Computed values

According to r2SCAN+rVV10 with HSE06 band edges, a C(111) (Fd-3m)/ZnS(0001)A (P6$_3$mc) [4H polytype] stack has a CBM of C relative to ZnS of 1.23 eV.